Simulation summary

harmonic transition-state theory on rev-vdW-DF2 run on CH2C(O)CHC(CH2)O(a) → CH2C(O)CHC(CH)O(a) + H(a) on the Ru(0001) facet (remark: this method missed its lab check on barriers) finished: log10(kf/s⁻¹) at 200 °C = 4.6, log10(kf/s⁻¹) at 300 °C = 6.2, log10(kf/s⁻¹) at 400 °C = 7.2, log10 of the backward rate constant in site⁻¹ s⁻¹ at 300 °C and unit coverages = 8.4
harmonic transition-state theory on r2SCAN+rVV10//rev-vdW-DF2 run on dissociation of adsorbed N2 into 2 adsorbed N atoms on Mo(110) at a Si precoverage of 16.9 nm⁻², 1.12 nm² cell (remark: the same calculation in rev-vdW-DF2 missed its lab check on clean surfaces' barriers; the barrier may be too high, as the path starts above the reactants' lowest state; a lower path, on which other bonds change too, may exist) finished: log10(kf/s⁻¹) at 200 °C = -5.7, log10(kf/s⁻¹) at 300 °C = -3.2, log10(kf/s⁻¹) at 400 °C = -1.4, log10 of the backward rate constant in site⁻¹ s⁻¹ at 300 °C and unit coverages = -14.5, log10 of the reactive sticking coefficient at 300 °C = -15.3